Q: What does MS-PBEl give for Sc$_4$BiSe$_3$ (P2/c)?
A: The calculated E$_{gap}$ is 0.00 eV.

Q: What does r2SCAN give for CaFe$_2$B$_2$ (I4/mmm)?
A: The enthalpy of formation is -0.16 eV/atom.

Q: What does PBEsol give for MgGeSe2 (P4/mmm)?
A: The second-order elastic constant C$_{44}$ is 30.81 GPa, the ν$_H$ is 0.230, the longitudinal sound speed in the polycrystalline material is 4.958 km s⁻¹, the transverse sound velocity v$_t$ of the polycrystalline aggregate is 2.935 km s⁻¹ and the θ$_D$^el is 351.3 K.

Q: What does HSE06 give for MgCdHg$_4$S$_2$Se$_4$ (P1)?
A: The calculated minimum direct band gap is 0.841 eV.